DFT results

single H trapped at an O vacancy in amorphous In–Al–O with an In:Al cation ratio of 2:1, charge +1, with H bonded to Al at 1.88 Å, In at 1.91 Å, and 2.54 Å from the nearest O
functional: r2SCAN meta-GGA
remark: a learned potential made the glass; this method's wavenumbers just missed their lab check
highest harmonic wavenumber of H: 1393 cm-1
Bader charge of H: -0.59 e

the gas-phase protolysis RuOF4 + CH3CH(CH3)OH → RuO(CH3CH(CH3)O)F3 + HF
functional: ωB97X-D3(BJ)
reaction entropy at 298 K and 1 bar: -29.3 J/(mol K)
zero-point contribution to the reaction enthalpy: -5.7 kJ/mol

surface reaction cyclo[C(CH2CH3)CH2CH2CH2CH2]* → cyclo[C(CH2CH3)CH2CH2CH2CH]* + H* over the Al-terminated (10-11) plane of Ni2Al3
functional: r²SCAN+rVV10//rev-vdW-DF2
remark: the same calculation in rev-vdW-DF2 missed its lab check
activation barrier from the adsorbed reactant: 1.17 eV

cubic Ni-Al compound NiAl (space group Pm-3m), random distribution of Ag on the Al sublattice, 6.1 per 100 lattice sites, or 12% of the Al sites
functional: DFT (PBEsol)
typical distance from Ag to the nearest Ag: 3.62 Å
typical distance from Ag to the nearest Al: 2.78 Å
typical distance from Ag to the nearest Ni: 2.55 Å
typical distance from Al to the nearest Al: 2.84 Å
typical distance from Al to the nearest Ni: 2.41 Å
typical distance from Ni to the nearest Ni: 2.75 Å

cleavage of H from cyclo[CCH2CHCHCHCHCH2CH]*, yielding cyclo[CCCH2CHCHCHCHCH2]* and H*, on the (101) facet of Al/Cu-terminated θ-CuAl2
functional: r²SCAN+rVV10//rev-vdW-DF2
remark: not checked against measurements; the surface itself rearranges
reaction energy (each species adsorbed separately): 0.27 eV

amorphous In-Zn oxide (In:Zn = 5:1), In atom (bonded to 5 O at 2.10 to 2.21 Å), defect-free, quenched sample 3
functional: LAK on r²SCAN geometries
remark: such values missed their lab check, which had only other elements; a learned potential made the glass
quadrupole coupling C_Q of ¹¹⁵In: 158 MHz

α-cristobalite SiO2(101) with a single-silanol density of 4.9 nm⁻², reaction O-Zr(NMe2)3* + H2 → O-ZrH(NMe2)2* + HNMe2 (co-reactant's ligand exchange; following O-H* + Zr(NMe2)4 → O-Zr(NMe2)3* + HNMe2; the grafted Zr is bonded to one O and one OH of the surface), 1.63 nm² cell
functional: r²SCAN+rVV10
remark: the starting surface has a lower form
H-N distance at the transition state (a bond that the reaction forms): 1.24 Å
Zr-H distance at the transition state (a bond that the reaction forms): 2.06 Å
H-H distance at the transition state (a bond that the reaction breaks): 1.11 Å
Zr-N distance at the transition state (a bond that the reaction breaks): 2.42 Å
lower bound on the transition state's imaginary frequency: 671 cm-1

β-Si3N4(0001) with 6.0 NH2/nm² and 6.0 NH/nm², band of the antisymmetric N-H stretch of hydrogen-bonded NH2 bonded to Hf and Si (one mode per cell) at the reacting site after the step N-HfCl3* + N2H4 → N-HfCl2(NHNH2)* + HCl (earlier: HfCl4 binds at N-H and loses Cl as HCl), 1.5 nm² cell
functional: DFT (PBEsol)
remark: the product may have lower forms
mean length of the stretching bonds: 1.028 Å

tetragonal tungsten silicide WSi2 (space group I4/mmm), Cl at a vacancy trap on the W sublattice, Cl next to 5 Si
functional: r2SCAN meta-GGA
remark: rough, from a coarse k-mesh
relaxation volume: 9.3 Å³

a 5-atom Al cluster on bare TiC(100), lowest heaped or upright form
functional: r²SCAN+rVV10
shortest Al-Al distance within the cluster: 2.71 Å
shortest distance to a surface C atom: 1.97 Å
net Bader charge on the cluster: 2.71 e
net Hirshfeld spin moment on the cluster: 0.0 μB
adhesion energy against the free cluster frozen in this shape (positive if bound): 8.77 eV

zinc oxide ZnO, defect pair of an interstitial Li atom and a Mg-on-Zn substitution (Li(i)–Mg(Zn)), charge +1, Cs symmetry, local vibrational mode: the 3rd highest of 5, in a phonon gap
functional: r2SCAN meta-GGA
remark: its lab check passed, but had no case like this
isotope shift of the harmonic wavenumber (²⁶Mg in place of ²⁴Mg at the defect's Mg): -5.0 cm-1

5-atom palladium nucleus on the clean RuAl(110) surface, lowest flat-lying form
functional: DFT (PBEsol)
shortest Pd-Pd distance within the cluster: 2.79 Å
shortest distance to a surface Al atom: 2.38 Å
net Bader charge on the cluster: -2.73 e
net Hirshfeld spin moment on the cluster: 0.0 μB
adhesion energy against the free cluster frozen in this shape (positive if bound): 14.71 eV

unmodified ZrO2(001) in the monoclinic phase, ordered monolayer of the thiol C18H38S (R-SH → RS* + H*, R = octadecyl, H* on a surface anion), 2.48 molecules per nm², 2 per cell
functional: BEEF-vdW on rev-vdW-DF2 geometries
remark: this kind of calculation missed its lab check; such changes were mostly too negative; the surface may rebuild to a lower form; includes a rearrangement of the surface
change in work function on coating (the step in the vacuum level, with no band bending): -0.52 eV

hydroxylated monoclinic HfO2(-111), with 2.3 terminal OH and 2.3 bridging OH per nm², band of the bend of OH bonded to Hf (one mode per cell) at the reacting site before the step O-H* + InMe3 → O-InMe2* + CH4, 1.3 nm² cell
functional: DFT (PBEsol)
remark: not checked against measurements
infrared intensity (per cell, field normal to the surface): 18 km/mol

pristine bixbyite-type In2O3(111), C atom (bonded to 3 F and C; one of 2 alike) of intact adsorbed hexafluoroacetylacetone (enol), coverage 0.56 per nm²
functional: PBEsol ΔSCF on r²SCAN+rVV10 geometries
remark: its lab check passed, but had no case like this
core-level C 1s binding energy (from the vacuum level of the adsorbate-free surface, calibrated to one measured line): 296.79 eV

amorphous In-Ga oxide (In:Ga = 1:5), Ga atom (bonded to 5 O; 3.79 Å from the defect) at an O vacancy (charge +2; the missing O was bonded to 1 In and 2 Ga; nearest metals Ga at 1.9 Å, In at 2.2 Å, Ga at 2.3 Å, Ga at 3.2 Å and Ga at 3.3 Å)
functional: LAK on r²SCAN geometries
remark: such values missed their lab check; a learned potential made the glass
quadrupole coupling C_Q of ⁷¹Ga: 15.4 MHz

hexagonal tungsten carbide WC (space group P-6m2), freestanding 0.71 nm thick membrane with (0001) surface orientation, made, 5 atomic layers, both faces W-terminated, with 6.8 Cl atoms/nm² adsorbed in an ordered layer on the top face, 300 K, current along [11-20]
functional: RPBE on rescaled r²SCAN geometries
remark: not checked against measurements; the adsorbed atoms are so close that they probably repel and overlap
ballistic conductance per width: 5.09 G₀/nm
ballistic conductance per cross-sectional area: 0.551 ×10¹⁵ S/m²
ratio to the bulk's ballistic conductance per area: 2.00
ratio to the bulk's conductivity (at the same constant relaxation time): 1.31
ratio to the clean film's ballistic conductance (along the same crystal direction): 0.974

shorted metal-ferroelectric-metal structure of Pca2_1 Hf0.5Zr0.5O2(001) with W(110) as top and bottom electrodes, 8 cation planes thick, ordered alloy, bcc W strained to fit the film, abrupt single-domain model, polarization counted from cubic fluorite, with Ti in place of the metal of the electrode's first plane at its top interface, polarized away from the top interface
functional: PBEsol on r²SCAN+rVV10 geometries
remark: the same calculation in HSE06 missed its lab check
electron barrier (interface that the polarization points away from): 0.95 eV
electron barrier (interface that the polarization points toward): 1.78 eV
hole barrier (interface that the polarization points away from): 3.11 eV
hole barrier (interface that the polarization points toward): 2.28 eV

amorphous In-Zn oxide (In:Zn = 1:5), Zn atom (bonded to 4 O at 1.94 to 1.99 Å), defect-free, quenched sample 4
functional: LAK on r²SCAN geometries
remark: such values missed their lab check; a learned potential made the glass
quadrupole coupling C_Q of ⁶⁷Zn: 8.5 MHz

clean Pt(111) surface, C atom (in C9H15Pt; bonded to 3 C and Pt) of the adsorbed product of the step Pt(MeCp)Me3 → C9H15Pt* + H* (Pt(MeCp)Me3 dissociates at a C-H bond of the ring's methyl), coverage 0.94 per nm²
functional: r²SCAN+rVV10
remark: the program warned about the relaxation's electronic state; the product may have lower forms
shortest bond length C-C: 1.45 Å
longest bond length C-C: 1.46 Å
bond length C-Pt: 2.42 Å
height above the adsorbate-free surface's top heavy atom: 2.3 Å

the gas-phase dissociative ionization e⁻ + BMe3(SMe2) → BMe3⁺ + Me2S + 2 e⁻
functional: B2GP-PLYP-D3(BJ)//ωB97X-D3(BJ)
remark: not checked against measurements
thermochemical threshold energy at 0 K: 10.09 eV

the reaction Hf(CH3O)(MeCp)2(NH2)* → Hf(CH3O)(MeCp)2* + NH2* on Hf/N-terminated HfN(100)
functional: harmonic transition-state theory on optB88-vdW//rev-vdW-DF2
remark: the same calculation in rev-vdW-DF2 missed its lab check on barriers
log10 of the forward rate constant in s⁻¹ (200 °C): 5.4
log10 of the forward rate constant in s⁻¹ (300 °C): 6.6
log10 of the forward rate constant in s⁻¹ (400 °C): 7.5
log10 of the backward rate constant in s⁻¹ (300 °C, per site at unit coverages): 12.0

RuTi (space group Pm-3m), N migration by the interstitial mechanism, under 1 bar each of NH3 and H2, as if the solution stayed dilute and no compound formed
functional: r²SCAN + harmonic transition-state theory
remark: not checked against measurements
log10 of the permeability in atoms/(m s) (100 °C): -9.7

bulk GaN (P63mc) in which hafnium occupies 6.25% of the gallium positions (impurity density 2.7×10²¹ cm⁻³), periodic array of neutral dopants, at the undoped r2SCAN lattice, no spin-orbit coupling
functional: TASK on r²SCAN geometries
remark: the same calculation in HSE06 missed its lab check
calculated change in the band gap on doping (between the host-like band edges): 0.008 eV

polar orthorhombic ZrO2 (space group 29) with cation-site Y at 12.5% and compensating O vacancies on 3.12% of the O sublattice, (001) film at 0% biaxial strain, one quasi-random Zr28Y4O62 cell
functional: r²SCAN+rVV10
remark: a more distorted form of the stress-free polar phase is lower
mean Born effective charge of Y: 3.99 e
mean Born effective charge of Zr: 5.29 e
mean Born effective charge of O: -2.65 e

3C-SiC (space group F-43m), defect pair of a B-on-Si substitution and a B-on-C substitution (B(Si)–B(C)), 3C polytype, charge +1, spin 1/2, about Cs symmetry, nucleus: Si with 3 C at 1.87 to 1.90 Å and 1 B at 1.93 Å, 1.93 Å from the atom with the most spin
functional: HSE06 hybrid DFT
remark: probably depends on the cell's size
net spin on the atom (in its Voronoi cell): 0.001 electrons
net s spin on the atom (in its PAW sphere): -0.002 electrons
net p spin on the atom (in its PAW sphere): -0.005 electrons
net d spin on the atom (in its PAW sphere): 0.006 electrons

Zn_Hf defect near the interface between amorphous HfO2 and the amorphous InGaZnO4 beneath it, 1.3 Å into the amorphous HfO2 from interface 2, at a site bonded to 6 O
functional: HISS
remark: one site in one model; a metastable level in HSE06; includes a wider rearrangement of the stack; involves a charge at which the stack's own anions bond to each other; the same calculation in HSE06 missed its lab check
transition level above valence band of amorphous InGaZnO4 (+2/+1): 2.34 eV
transition level above valence band of amorphous InGaZnO4 (+1/0): 1.97 eV
transition level above valence band of amorphous InGaZnO4 (0/-1): 2.82 eV

SiH3Cl(ads) on NbSi2(10-12) (Si-term., 7.8 CH3/nm² preadsorbed), 1.53 nm² cell
functional: optB88-vdW//rev-vdW-DF2
remark: the same calculation in rev-vdW-DF2 missed its lab check on clean surfaces; the surface itself rearranges; the layer rearranges into a higher form than its reference, and a lower one may exist; an adsorbed state may be short-lived; may include a further rebuilding of the surface
change in adsorption energy from the clean surface (positive if weaker): 0.69 eV

amorphous gallium zinc oxide with an atomic Ga:Zn ratio of 1:2, O atom (bonded to 2 Ga and 1 Zn at 1.83 to 2.11 Å), defect-free, quenched sample 5
functional: r²SCAN with semicore states
remark: such values missed their lab check; a learned potential made the glass
quadrupole coupling C_Q of ¹⁷O: 4.66 MHz

clean (110) surface of GaSb, reaction Zn(CH3)2(g) → ZnCH3* + CH3* (dissociative adsorption; ZnCH3 goes to the Sb atom and CH3 to the Ga atom) at two bonded surface atoms (bare Ga and bare Sb), 1.58 nm² cell
functional: transition-state theory on RPBE//r²SCAN+rVV10
remark: r2SCAN+rVV10 missed its lab check on barriers
log10 of the rate of crossing the barrier in s⁻¹ (from the gas at 1 Torr, per free site, 400 °C): -2.4
log10 of the rate of crossing the barrier in s⁻¹ (from the gas at 1 Torr, per free site, 550 °C): -1.6
log10 of the rate of crossing the barrier in s⁻¹ (from the gas at 1 Torr, per free site, 700 °C): -1.0

amorphous gallium zinc oxide with an atomic Ga:Zn ratio of 5:1, O atom (bonded to 2 Ga and 1 Zn at 1.82 to 1.95 Å) (the higher in coupling of 2 such), defect-free, quenched sample 8
functional: LAK on r²SCAN geometries
remark: such values missed their lab check; a learned potential made the glass
quadrupole coupling C_Q of ¹⁷O: 5.08 MHz

amorphous In-Ga-Zn oxide (In:Ga:Zn = 1:1:2), O atom (bonded to 1 In, 2 Ga and 1 Zn; 3.10 Å from the defect) at interstitial H (charge -1; as H on metal; nearest metals Zn at 1.6 Å, Ga at 1.7 Å, Ga at 3.5 Å, In at 3.5 Å and In at 3.6 Å)
functional: r2SCAN meta-GGA
remark: such values missed their lab check; a learned potential made the glass; usually not the lowest form at this charge
quadrupole coupling C_Q of ¹⁷O: 3.78 MHz
field-gradient asymmetry η: 0.40